First-principles data

| formula | case | theory | dTS(Mo–O) of the bond formed in the reaction [Å] | dTS(O–Si) of the bond formed in the reaction [Å] | dTS(O–Si) of the bond cleaved in the reaction [Å] | lower limit on the imaginary-mode wavenumber at the TS [cm-1] |
|---|---|---|---|---|---|---|
| α-cristobalite SiO2(101) slab terminated with OCH3 at 4.9 groups/nm² | reaction MoOCl4 → MoOCl4* (with its Mo=O added across a bond of the surface's Si, which opens), surface cell area 1.63 nm² | r2SCAN+rVV10 | 2.04 | 1.79 | 2.37 | 190 |